r2SCAN+rVV10 run on monolayer HfSe2 on a polar monolayer of α-In2Se3-type Ga2Se3, 1×1 on 1×1 cells, the polar layer strained to fit (remark: not checked against measurements) finished: biaxial strain of the α-In2Se3-type Ga2Se3 layer = -0.74 %, isotropic in-plane strain imposed on the HfSe2 layer = 0.00 %
r2SCAN+rVV10 run on ML ZrS2/ML Ga2Se3 vdW heterostructure (Ga2Se3 in the polar α-In2Se3 phase), 1×1 on 1×1 cells, the polar layer strained to fit (remark: not checked against measurements) finished: biaxial strain of the α-In2Se3-type Ga2Se3 layer = -2.64 %, isotropic in-plane strain imposed on the ZrS2 layer = 0.00 %